Simulation summary

compound	space group	functional	remark	alloy formation enthalpy from the C2/c parent compounds PtI2Br and PtBrCl2 [meV per atom]
monoclinic PtIBrCl	C2	B1WC	doubtful: it includes the strain energy of another functional's geometry	0.199
monoclinic Pt2IBr2Cl3	Cc	PBEsol	-	4.856